[r2SCAN+U] CsCo2O4 (I-4): E_f = -1.17 eV atom⁻¹
[DFT (r2SCAN)] LaNi2Al3 (Cmcm): density ρ = 5.54 g/cm3, E_compound − E_competing phases = -22 meV atom⁻¹, cohesive energy of the solid = 4.66 eV atom⁻¹, density of states at the Fermi level = 0.42 per eV per atom
[r2SCAN+rVV10] NiS2 (Fd-3m): total magnetic moment per atom = 0.00 μB per atom
[our DFT code (r2SCAN)] germanium containing 10^20.22 gallium atoms per cm³ and grown at 900 °C (remark: in holes, at the solubility limit): log10 of the maximum achievable doping in cm⁻³ = 20.94
[r2SCAN+rVV10] LiYTe2 (P3m1): mean atomic volume = 31.2 Å³/atom
[DFT (r2SCAN)] BaAgP (P6_3/mmc): total magnetic moment per atom = 0.00 μB per atom
[DFT (r2SCAN)] Ni3SnTe2 (P63/mmc): E_f = -0.20 eV atom⁻¹
[our DFT code (PBEsol)] Si: silicon with 2 Cu and 1 H added, in charge state −1, structure 8ad61a: total energy change from the initial state = -0.40 eV
[HSE06 with PBE spin-orbit shift and PBE potential alignment] Mg2Cd2Se3Te on In2PAs at −0.3% strain, cation first, with As–Be pairs (remark: positive if it keeps its carrier in the second material): valence-band offset ΔE_v = 1.10 eV, CB offset = 0.108 eV
[VASP (PBEsol with hybrid band edges)] ZnSe–ZnS alloy (38% ZnS) doped with N to 10^15.6 cm⁻³, grown at 600 °C, anion share 0.35 and a hydrogen partial pressure of 10^0 bar, with a post-growth anneal at 600 °C (remark: hydrogen from H2 or its compound with the anion, whichever gives it the lower chemical potential): log₁₀ of the free-hole density n_h in cm⁻³ = 15.55, log10 of the compensating charge density in cm⁻³ = 13.08, supersaturation of the dopant = -0.258 eV
[DFT (r2SCAN)] AcSBr (P6_3mc): density ρ = 5.47 g/cm3, E_compound − E_competing phases = 31 meV atom⁻¹, cohesive energy of the solid = 5.07 eV atom⁻¹
[golden-rule ionisation rates on PBE orbitals with energies matched to HSE06] 1.45-µm-thick Al3GaSb4 layer doped at 1 × 10¹⁵ cm⁻³: electron ionisation threshold energy = 2.88 eV
[r2SCAN+rVV10] La4Bi (I4/m), (100) surface (remark: perhaps lowered by a distortion): surface formation energy = 0.83 J m-2
[DFT (r2SCAN)] TlPb2Br4Cl3 (C2/m): density ρ = 5.71 g/cm3, E_compound − E_competing phases = 20 meV atom⁻¹, cohesive energy of the solid = 2.70 eV atom⁻¹
[DFT (r2SCAN)] HfNF (Pmmn): density ρ = 8.80 g/cm3, E_compound − E_competing phases = 77 meV atom⁻¹, cohesive energy of the solid = 6.78 eV atom⁻¹
[PET-OMat corrected by r2SCAN, by classical dynamics] CaCeBi2O6 (P-1), element: O, temperature: 1200, vacancies: 2 (remark: the mean slope of a curved Arrhenius plot): O diffusion activation energy E_a (2% of O sites vacant, MD with a DFT-corrected MLIP) = 1.89 eV